Simulation summary

Within r2SCAN+D3(BJ), K2CuBr in Cmcm, no. 63 is found to have an atomic volume of 33.8 Å³ per atom. Within vdW-DF2, LaTi3 in P-6m2, no. 187 is found to have an atomic volume of 22.4 Å³ per atom.